First-principles data

1. Ba4As2Te (I-42d): r²SCAN+rVV10 energy of formation -1.61 eV/atom
2. AlTi2Se4 (Fd-3m): r²SCAN+rVV10 energy of formation -1.20 eV/atom
3. Hf₉SbTe₁₇ (P3m1): r2SCAN meta-GGA energy of formation -0.94 eV/atom
4. Y₁₀HfN₁₂ (I4/mmm): r2SCAN meta-GGA energy of formation -1.86 eV/atom
5. ZnBe₄S₅ (I4̄): r2SCAN meta-GGA energy of formation -1.17 eV/atom
6. ScTaFe2 (Fm-3m): r2SCAN meta-GGA energy of formation 0.01 eV/atom
7. NaMgSb (P4/nmm): r²SCAN+rVV10 energy of formation -0.64 eV/atom
8. W13InAs2 (P4/mmm): r2SCAN meta-GGA energy of formation 0.03 eV/atom